First-principles data

Q: What does r²SCAN give for an In atom (bonded to 5 O; 3.92 Å from the defect) at an O vacancy holding one H (charge -1; as H on metal; the missing O was bonded to 1 Ga and 2 Zn; nearest metals Ga at 1.8 Å, Zn at 2.1 Å, Zn at 2.6 Å, In at 2.9 Å and Ga at 3.1 Å) in low-density non-crystalline InGaZnO<sub>4</sub> (mass density 5.53 g/cm³) (remark: such values missed their lab check, which had only other elements; a learned potential made the glass; the structure isn't a minimum in HSE06; it may ionize in a larger cell; metals trap two of the electrons, and in HSE06 such forms are almost never as stable as charge +1; includes a lasting rearrangement of the glass)?
A: The ¹¹⁵In nuclear quadrupole coupling constant (C_Q) is 160 MHz and the EFG asymmetry parameter η is 0.48.